Simulation summary

Crystal & Space group & System & Functional & Remark & Result \\
\hline
bare W(100) slab & - & one impact of a neutral 15 eV He atom, normal incidence, impact parameters 1.08 Å to top-layer W and 1.44 Å to W at depth 1.5 Å, slab at 0 K, depth measured from the topmost host atom, positive inward & r2SCAN molecular dynamics & one trajectory, not a mean & kinetic energy (KE) of the substrate atoms at a simulation time of 16.4 fs 0.23 eV; kinetic energy (KE) of the substrate atoms at a simulation time of 19.9 fs 0.41 eV; kinetic energy (KE) of the substrate atoms at a simulation time of 28.6 fs 1.53 eV; kinetic energy (KE) of the substrate atoms at a simulation time of 32.7 fs 2.25 eV; kinetic energy (KE) of the substrate atoms at a simulation time of 41.2 fs 2.17 eV; kinetic energy (KE) of the substrate atoms at a simulation time of 46.5 fs 1.97 eV \\
Al$_2$Cu & I4/mcm & freestanding (110) thin film (t = 0.99 nm), 9-layer slab, Al-terminated on both sides, outermost Al–Al interlayer spacing 1.35 Å before relaxation, transport along [001] at 300 K & PBEsol on rescaled r2SCAN geometries & not checked against measurements & width-normalized ballistic conductance 11.9 G₀/nm; Sharvin conductance per unit cross section G$_{Sh}$/A 0.926 ×10¹⁵ S/m²; Sharvin conductance per unit area relative to the bulk value 0.810; σ/σ$_{bulk}$ (same constant τ) 0.600 \\
BeRh & Pm$\bar{3}$m & monocrystalline with (111) top facet, current flow in the plane of that facet and normal to [10$\bar{1}$], zero surface specularity & r2SCAN + a Boltzmann size-effect model & not checked against measurements; its bulk resistivity comes from a calculation that missed its lab check & ρ$_{film}$ (5 nm, 295 K) 11.5 μΩ cm; ρ$_{film}$ (10 nm, 295 K) 8.80 μΩ cm; ρ$_{film}$ (20 nm, 295 K) 7.33 μΩ cm \\
reaction AlH2(Cp)* → AlH2* + (Cp)* on Al/Rh-terminated RhAl(110) & - & - & rev-vdW-DF2 & this method puts whole depositions too far uphill & energy change of the surface reaction, each species adsorbed on its own 0.14 eV \\
loss of one H atom from adsorbed HCOOH to the Ru(0001) surface, leaving HCOO* and H* & - & - & rev-vdW-DF2 & - & oxygen-hydrogen distance in the activated complex (bond being broken) 1.45 Å; ν‡ (magnitude of the imaginary frequency, fixed slab) 834 cm⁻¹; net QTAIM charge on the adsorbate in the transition state -0.45 e; ZPE correction to the forward barrier -0.20 eV \\
hydrogen-terminated Si(001)-2×1 surface & - & reaction SnCl2(g) + H* → SnHCl2* (insertion in a surface bond) at a surface Ge atom next to Si, A$_{cell}$ = 2.36 nm² & transition-state theory on RPBE//r2SCAN+rVV10 & not checked against measurements & log10 reaction rate (s⁻¹ per free site, from the gas, 1 Torr, 400 °C) -10.7; log10 reaction rate (s⁻¹ per free site, from the gas, 1 Torr, 600 °C) -7.8; log10 reaction rate (s⁻¹ per free site, from the gas, 1 Torr, 800 °C) -6.0; log10 reaction rate (s⁻¹ per free site, from the gas, 1 Torr, 1000 °C) -4.7 \\
YSi & Cmcm & native Y interstitial & r2SCAN + transition-state theory with r2SCAN vibrations & this method missed its lab check on diffusion in compounds & lg D of the migrating defect in the [001] direction (c axis), D in cm² s⁻¹, 300 °C -12.2 \\
6-atom Al cluster on CH$_3$-terminated Si(111), with one CH$_3$ per top-layer Si atom & - & adsorbed without reacting with the surface & r2SCAN+rVV10 & this method missed its lab check & energy of the heaped or upright form less the flat-lying form -0.88 eV \\
amorphous In-Ga-Zn-O (In:Ga:Zn = 4:1:1) & - & O atom (of a hydroxyl; neighbours In at 2.12 Å (which has 6 O), In at 2.12 Å (5 O), In at 2.38 Å (6 O); H at 0.978 Å; 0.98 Å from the defect) at interstitial H (charge +1; as a hydroxyl; nearest metals In at 2.3 Å, In at 2.6 Å, Zn at 2.6 Å, In at 2.6 Å and In at 2.8 Å), spectral broadening 1 eV, measured ZnO peak used as the energy calibration standard & r2SCAN with half a core hole & such values missed their lab check; a learned potential made the glass & onset energy of the oxygen K-edge NEXAFS spectrum at the 0.25 Mb level 533.35 eV; center of gravity of the O K-edge absorption from 528 to 548 eV 540.08 eV; energy of the 1st of 2 peaks in the oxygen K-edge X-ray absorption spectrum 535.5 eV; O K-edge absorption peak energy (2nd of 2 peaks) 541.3 eV \\
SiC & P6$_3$mc & 4H polytype, [10$\bar{1}$0] uniaxial tension, all other stress components zero & r2SCAN & - & length of the most stretched Si–C bond at 12.5% tensile strain 2.082 Å; length of the most stretched Si–C bond at 15% tensile strain 2.143 Å; length of the most stretched Si–C bond at 17.5% tensile strain 2.224 Å; length of the most stretched Si–C bond at 18.8% tensile strain 2.270 Å; length of the most stretched Si–C bond at 20% tensile strain 2.328 Å \\
the reaction CH2C(CH)CH2* → CH2CCH2* + CH* on Al/Ir-terminated IrAl(110) & - & - & r2SCAN+rVV10//rev-vdW-DF2 & the same calculation in rev-vdW-DF2 missed its lab check & E$_{TS}$ − E$_{IS}$, with the adsorbed reactant as initial state 0.63 eV \\
Ge(100)-(2×1), with one H on each dimer atom & - & reaction Ge-H* + SnCl4 → Ge-Cl* + SnHCl3, 1.28 nm² cell, gas at 10 Pa & transition-state theory on r2SCAN+rVV10 & this method missed its lab check on sticking probabilities & Arrhenius activation energy at 250 °C, relative to the adsorbed state 0.85 eV; log10 of the prefactor of the reaction from the adsorbed state in s⁻¹ at 250 °C 12.3; log10[k(250 °C)/s⁻¹] for the adsorbed precursor state reacting 4.1; log10(k$_{rev}$/s⁻¹) at 250 °C 4.4; log10 of the reaction probability per impingement at T = 250 °C -8.6 \\